{"compound": "H/Si(001)-(2×1) (fully covered apart from the reacting sites)", "system": "band of the Ge-H stretch of GeH2 bonded to two Si (the higher in wavenumber of 2 such; one mode per cell) at the reacting site before the step Cl* + H* → HCl(g) (with one atom from each of two neighbouring top atoms that aren't dimerised (SiH-Cl and GeH-H); each site atom also has an outer H), cell area 2.4 nm²", "method": "rev-vdW-DF2", "mean length of the bonds involved in the stretch [angstrom]": 1.539}
{"compound": "amorphous SiO2 with a surface OH density of 4.1 nm⁻²", "system": "band of the Si-O stretch of OH bonded to Si (mixed with the bend of OH bonded to Si; motion of the slab's own bonds; the highest in wavenumber of 3 such; one mode per cell) at the reacting site after the step O-SiHCl2* + H2O → O-SiHCl(OH)* + HCl (earlier: SiHCl3 binds at O-H and loses Cl as HCl), cell area 1.5 nm²", "method": "PBEsol", "remark": "one small patch, and a learned potential made the glass; the product may have lower forms", "mean length of the bonds involved in the stretch [angstrom]": 1.618}